First-principles data

r²SCAN+rVV10 run on LaO in Cmcm finished: computed Eg = 0.00 eV [experimental value: LaO (NaCl type, Fm-3m): band gap 0 eV (metallic, no gap)]
DFT-r2SCAN run on Li3CuGa4S8(102) slab in P-4, No. 81 finished: E_surf = 0.63 J/m^2
r²SCAN+U+rVV10 run on Ti2O3F2 in Cmmm, No. 65 finished: shear modulus = 70 GPa, Young's modulus = 186 GPa
DFT-HSE06 run on CaBiSbO6 in P312, No. 149 finished: computed Eg^dir = 3.54 eV, computed energy gap including spin-orbit interaction = 3.28 eV
DFT-r2SCAN run on NiCu12Ga3 in Im-3m, No. 229 finished: magnetization M = 0.00 μB per atom
DFT-r2SCAN run on La3BiMgO4 in I4mm, No. 107 finished: magnetization M = 0.00 μB per atom
DFT-r2SCAN run on NaCoNiAl3Si in P4/nmm, No. 129 finished: crystallographic density Dx = 3.86 g/cc, cohesive energy = 4.07 eV/atom, electronic density of states at the Fermi level N(EF) = 0.203 per eV per atom
DFT-HSE06 run on Sr2Nb2O7 in Cmc2_1, No. 36 finished: computed Eg = 4.20 eV [experimental value: band gap 3.9 eV (layered perovskite)]
DFT-r2SCAN run on Ag7Nb8O24 in R3, No. 146 (remark: the magnetic order is undecided) finished: magnetization M = 0.03 μB per atom
DFT-r2SCAN run on CsHf6Si10Te2 in P-4m2, No. 115 finished: bulk elastic modulus = 94 GPa
r²SCAN+rVV10 run on Na2SO4 in Fddd, No. 70 finished: heat of formation = -2.01 eV/atom [experimental value: Na2SO4 (V, Fddd): formation enthalpy -330.9 kcal/mol, or -2.05 eV/atom (298 K)]
a learned potential, on slabs that it relaxed and DFT didn't run on melonite (NiTe2), face: (0 0 1) finished: Wulff-averaged surface energy from slabs optimized by a machine learning interatomic potential without DFT relaxation = 0.54 J/m^2, surface area share of the dominant form in the equilibrium morphology (slabs relaxed by ML potential, not DFT) = 31 %, flatness of the Wulff construction from slabs optimized with a machine-learned interatomic potential and not with DFT = 1.64, equilibrium morphology elongation (slabs optimised with an ML potential, not with DFT) = 1, Wulff shape sphericity (MLIP-relaxed slabs, no DFT relaxation) = 0.89, area fraction of {001} facets in the Wulff shape (MLIP-relaxed slabs, no DFT relaxation) = 28 %
DFT-r2SCAN run on V3Ga2N in P4_132, No. 213 finished: bulk elastic modulus = 215 GPa
DFT-r2SCAN run on Dy5Lu3Ir2Al2 in F-43m, No. 216 finished: average energy of a set of vacancies = 2.04 eV
DFT-r2SCAN run on Hf2Zr3Nb3N8 in Im-3m finished: heat of formation = -1.62 eV/atom
DFT-r2SCAN run on Cs6Cu3FeTa2Se4S8(011) slab in Fddd, No. 70 finished: E_surf = 0.16 J/m^2
r²SCAN+rVV10 run on InAl3Sb4 in P-4m2 finished: heat of formation = -0.22 eV/atom
DFT-r2SCAN run on MgPd5Ag2 in P2/m, No. 10 finished: crystallographic density Dx = 10.28 g/cc, E_hull (compound itself excluded from the hull) = 16 meV/atom, cohesive energy = 3.75 eV/atom, electronic density of states at the Fermi level N(EF) = 0.55 per eV per atom
DFT-HSE06 run on Ga4Al2O9 in C2/m, No. 12 finished: computed Eg^dir = 4.73 eV, computed energy gap including spin-orbit interaction = 4.73 eV
r²SCAN+rVV10 run on Zr5ZnSb2 in Pnma, No. 62 finished: shear modulus = 61 GPa, Young's modulus = 156 GPa
DFT-r2SCAN run on Ta16Au3C8Sb3 in Imm2, No. 44 finished: shear modulus = 91 GPa, Young's modulus = 238 GPa
r²SCAN+rVV10 run on RbBa2BiO(101) slab in P4/mmm, No. 123 (remark: about 0.6 eV more on a face of like energy) finished: semilocal ionization energy = 1.56 eV, semi-local DFT electron affinity (EA) = 1.23 eV
rev-vdW-DF2 run on Lu2Mg2Rh3Te8 in R-3m, No. 166 finished: crystallographic density Dx = 7.44 g/cc, E_hull (compound itself excluded from the hull) = 88 meV/atom, electronic density of states at the Fermi level N(EF) = 0.23 per eV per atom
DFT-HSE06 run on Hf8Ge3Si5O32 in P-4 finished: computed energy gap including spin-orbit interaction = 6.48 eV